Simulation summary

## tetragonal TbTiSi (P4/nmm)
r2SCAN results
colour parameter L*: 75
colour parameter a*: -1
b*: -2
C*_ab: 3

## tetragonal Ba2IrN (P4/mmm)
r2SCAN+rVV10 results
colour parameter L*: 73
colour parameter a*: -6
b*: 3
C*_ab: 7

## orthorhombic Hf4PdN2 (Cmcm)
r2SCAN results
colour parameter L*: 74
colour parameter a*: 0.00
b*: 5
C*_ab: 5

## tetragonal Sr4Ni3Bi8 (P-4m2)
r2SCAN+rVV10 results
colour parameter L*: 77
colour parameter a*: 2
b*: 10
C*_ab: 11

## cubic Pd7Ge (Fm-3m)
r2SCAN results
colour parameter L*: 85
colour parameter a*: 0.00
b*: 9
C*_ab: 9

## Ca3Zn9Ge2 (Immm)
r2SCAN results
colour parameter L*: 85
colour parameter a*: -2
b*: 5
C*_ab: 5

## Sr3Pt2Au (Cmmm)
r2SCAN results
colour parameter L*: 77
colour parameter a*: 2
b*: 1
C*_ab: 3

## orthorhombic SrCaInN (Cmcm)
r2SCAN results
colour parameter L*: 68
colour parameter a*: -1
b*: -2
C*_ab: 2

## orthorhombic Ni2Pt (Cmcm)
r2SCAN results
colour parameter L*: 87
colour parameter a*: 1
b*: 1
C*_ab: 1

## tetragonal ScCuP2 (P4/nmm)
r2SCAN results
colour parameter L*: 74
colour parameter a*: 4
b*: 0.00
C*_ab: 4

## monoclinic NbAuGa (P21/m)
r2SCAN results
colour parameter L*: 78
colour parameter a*: -1
b*: 2
C*_ab: 2

## monoclinic La3Pt2Sn4 (C2/m)
r2SCAN results
colour parameter L*: 72
colour parameter a*: 2
b*: 0.00
C*_ab: 2